DFT results

Crystal  Symmetry  Case  Functional  Remark  Quadrupole coupling eQVzz/h of ⁹¹Zr [MHz]  Net spin on the atom (in its Voronoi cell) [electrons]
monoclinic ZrO2  P21/c  F on O's site next to La on Zr's site, charge +1, spin 1/2, on the O site with 3 Zr at a mean 2.09 Å, about C1 symmetry, nucleus: Zr with 7 O at 2.03 to 2.32 Å, 3.95 Å from the atom with the most spin  DD-PBE0 on HSE06 geometries  a lower, rearranged state exists  25.1  0.005